Computed values

When tetragonal In4GeO3 [No. 139] is calculated with MACE-MPA-0 (machine-learned potential), the formation enthalpy is -0.7 eV atom⁻¹.